Simulation summary

At the DFT (r2SCAN) level, Sn₂Zr₈Sb in C2/m shows an avg. Bader vol. (Zr) of 19.8 Å3, an avg. Bader vol. (Sn) of 29.8 Å3 and an avg. Bader vol. (Sb) of 30.2 Å3. At the DFT (r2SCAN) level, NbCoRu in C2/m shows a net magnetic moment μ of 0.00 μB/atom. According to DFT (r2SCAN), InZn₂Au₂Sr in P3̄m1 has a magnitude of the Zn quadrupole coupling constant of 19.4 MHz, a highest Zn NQR frequency of 5.81 MHz, an electric field gradient V_zz at In of 3.59 ×10²¹ V/m², a quadrupole asymmetry parameter for indium of 0.00, a magnitude of the In quadrupole coupling constant of 67.1 MHz and a highest In NQR frequency of 11.2 MHz. According to DFT (r2SCAN), Pd₂SrO₄ in I4₁/a has a log-log slope of magnetic moment versus volume of 0.20 and a bulk modulus (K) of 103 GPa. At the DFT (r2SCAN) level, MoTa₂Ti₂ in C2/m shows a ΔH_f of -0.05 eV atom⁻¹. According to DFT (r2SCAN), Hg₃Li₅ in Cmmm has an atomic volume of 17.5 Å³/atom. At the DFT (r2SCAN) level, YbNaAs₂O₇ in C2 shows a conduction-band density-of-states effective mass of 17 m_0, a N_C (300 K) of 1.8e+21 cm^-3, an energy offset of the next same-spin conduction band of 2.78 eV, an energy of the opposite-spin conduction band minimum above the CBM of 2.85 eV, a hole effective mass m_p* of 12 m_0 and a hole density-of-states effective mass of 7.9 m_0. At the DFT (r2SCAN) level, Ga₃Co₂Y₂ in C2/m shows a first-neighbor distance r(Co–Ga) of 2.42 angstrom and a first-neighbor distance r(Y–Co) of 2.85 angstrom. At the DFT (r2SCAN) level, Pd₂La₂Sr in P4/mbm shows a C11 of 53.3 GPa, a C12 of 50.9 GPa, a C13 of 41.9 GPa, a C33 of 74.2 GPa, a C44 of 12.1 GPa and a C66 of 12.7 GPa. At the DFT (r2SCAN) level, AuAg₅ in Amm2 shows a partial DOS of Ag 4d states at E_F per eV and Ag atom of 0.039 and a partial DOS of Au 5d states at E_F per eV and Au atom of 0.081. At the DFT (r2SCAN) level, Pd8Pt2Cu in C2/m shows a ΔH_f of -0.03 eV atom⁻¹. At the DFT (r2SCAN) level, TiP2S6 in P42/m shows a hull distance of 81 meV per atom, a cohesive energy per atom of 3.86 eV atom⁻¹ and a ρ_calc of 2.38 g/cc. At the hybrid DFT (HSE06) level, Cs₅HI₄ in I4 shows a theoretical minimum direct band gap of 4.24 eV, a bandgap calculated with spin–orbit coupling (SOC) of 4.06 eV and a theoretical lowest direct energy gap with spin–orbit effects of 4.23 eV. According to DFT (r2SCAN), CsSbTeO₆ in P312 has an atomic volume of 18.2 Å³/atom. According to DFT (r2SCAN), AlGaV₄ in P4/mmm has a V 3d orbital occupancy per atom of 4.0, a band center ε_3d − E_F of occupied V states of -1.31 eV, a Ga 4s orbital occupancy per atom of 1.2, a band center ε_4s − E_F of occupied Ga states of -6.86 eV, a Ga 4p orbital occupancy per atom of 2.5 and a band center ε_4p − E_F of occupied Ga states of -2.84 eV. At the r2SCAN+U shifted to the HSE06 gap level, Cs2Ni(NO3)4 in P-1 shows a real part of the refractive index at 589 nm with the electric field 26° off the a axis of 1.56, a RI (λ = 589 nm, close to the ac-plane normal) of 1.65 and a RI at 589 nm (36° from the c axis) of 1.65.